DFT results

| Compound | Symmetry | Theory | Remark | Formation energy referenced to the I-42d phases of BeSiSb2 and BeSiBi2 [meV atom⁻¹] |
|---|---|---|---|---|
| BeSiBiSb | Cc | LDA | doubtful: it includes the strain energy of another functional's geometry | 0.973 |